First-principles data

At the r²SCAN+rVV10 level, Sb$_2$Te$_3$(0001) [R-3m] with a CaTe(100) [Fm-3m] overlayer shows a work of separation of 0.290 J/m², a shortest distance across of 3.53 Å and an interface dipole of -0.0417 eV.
According to r²SCAN+rVV10, RbLuO$_2$(0001) [R-3m] with a SrIn$_2$O$_4$(100) [Pnma] overlayer has a work of separation of 1.29 J/m², a shortest distance across of 2.63 Å and an interface dipole of 2.72 eV.
According to r²SCAN+rVV10, the Ta$_2$O$_5$(100)/Sb(0001) interface (remark: this method failed a lab check: a work of adhesion's change between two substrates) has a work of separation of 0.310 J/m² and a work of adhesion (at most twice the metal's surface energy) of 0.312 J/m².
According to r²SCAN+rVV10, Fm-3m Pd(100) on Ia-3 Lu2O3(100) (remark: this method failed a lab check: work of separation) has a work of separation of 1.55 J/m².
According to r²SCAN+rVV10, TaON(111) [P2$_1$/c] with an Ag$_2$ZnSnS$_4$(110) [I-42m] overlayer has a work of separation of 0.717 J/m², a shortest distance across of 2.05 Å and an interface dipole of 0.145 eV.
According to r²SCAN+rVV10, F-43m GaAs(110) on I-42d CuInS2(101), fit 2 has a work of separation of 0.756 J/m², a shortest distance across of 2.27 Å and an interface dipole of -0.418 eV.
At the r²SCAN+rVV10 level, Pnma CaMnO3(010) on C2/c BiVO4(010), fit 2 shows a work of separation of 1.85 J/m², a shortest distance across of 1.94 Å and an interface dipole of 0.198 eV.
At the r²SCAN+rVV10 level, Immm RbO(011) on I-42d AgAlTe2(101), fit 3 shows a work of separation of 0.247 J/m², a shortest distance across of 3.52 Å and an interface dipole of -2.39 eV.
At the r²SCAN+rVV10 level, the AlF$_3$(11−20)/Al$_3$Sc(111) interface (remark: this method failed a lab check: a work of adhesion's change between two substrates) shows a work of separation of 0.380 J/m², a work of adhesion (at most twice the metal's surface energy) of 0.382 J/m² and a contact angle of 138 degrees.
According to r²SCAN+rVV10, F-43m CdSe(110) on Pnma GdAlO3(100), fit 2 has a work of separation of 0.579 J/m², a shortest distance across of 2.20 Å and an interface dipole of 0.509 eV.
According to r²SCAN+rVV10, CsBr(110) [Pm-3m] with a RbDyO$_2$(10-14) [R-3m] overlayer has a work of separation of 0.314 J/m², a shortest distance across of 3.10 Å and an interface dipole of -0.473 eV.
At the r²SCAN+rVV10 level, Si(110) [Fd-3m] with a RuSi(110) [P2$_1$3] overlayer shows a work of separation of 3.07 J/m², a shortest distance across of 2.25 Å and an interface dipole of 0.342 eV.
At the r²SCAN+rVV10 level, SnO$_2$(110) [P4$_2$/mnm] with a Cs$_2$TeCl$_6$(100) [Fm-3m] overlayer shows a work of separation of 0.337 J/m², a shortest distance across of 2.43 Å and an interface dipole of -1.81 eV.
According to r²SCAN+rVV10, MgO(100) [Fm-3m] with a MgRh$_2$O$_4$(110) [Fd-3m] overlayer, fit 2 has a work of separation of 1.08 J/m², a shortest distance across of 2.08 Å and an interface dipole of 1.26 eV.
According to r²SCAN+rVV10, ScAl$_3$C$_3$(10-12) [P6$_3$/mmc] with a RuSb$_2$(010) [Pnnm] overlayer, fit 2 has a work of separation of 1.62 J/m², a shortest distance across of 2.19 Å and an interface dipole of 0.904 eV.
At the r²SCAN+rVV10 level, P6/mmm TaB2(10-11) on P-3m1 Sb2Te(0001) shows a work of separation of 0.835 J/m², a shortest distance across of 2.34 Å and a contact potential of 0.142 eV.